First-principles data

adsorbed CH2C(O)NC on Ni(111) by rev-vdW-DF2 → smallest bond length between C of the adsorbate and Ni of the surface 1.85 Å, smallest bond length between N of the adsorbate and Ni of the surface 2.10 Å, smallest bond length between O of the adsorbate and Ni of the surface 1.95 Å, largest C-N bond length inside the adsorbate 1.44 Å, intra-adsorbate C–C bond length 1.43 Å, d_C–H of the adsorbed species 1.09 Å
SiCl2CH2CHCH2 adsorbed on Ni-terminated δ-Ni2Si(100) (axes b < a < c) by rev-vdW-DF2 → smallest bond length between C of the adsorbate and Ni of the surface 2.07 Å, smallest bond length between Si of the adsorbate and Ni of the surface 2.25 Å, smallest bond length between Cl of the adsorbate and Ni of the surface 2.29 Å, longest C–C bond in the adsorbed species 1.51 Å, d_C–Si of the adsorbed species 1.90 Å, largest Si-Cl bond length inside the adsorbate 2.23 Å
CH2CCHCCH on Al/Ni-terminated NiAl(110) by rev-vdW-DF2 → smallest bond length between C of the adsorbate and Ni of the surface 1.92 Å, smallest bond length between C of the adsorbate and Al of the surface 2.03 Å, largest C-H bond length inside the adsorbate 1.10 Å, longest C–C bond in the adsorbed species 1.46 Å
CpH adsorbed on bare NiSi(010), in the setting Pnma, whose b is the shortest axis, coverage 0.89 per nm², intact by r²SCAN+rVV10 (remark: the thin slab distorts; the surface is metastable, as it has a lower form) → shortest C_ads–Ni_surf bond distance 2.31 Å, shortest C_ads–Si_surf bond distance 1.91 Å, largest C-C bond length change upon adsorption 0.170 Å, largest change in C-H bond length on adsorption 0.016 Å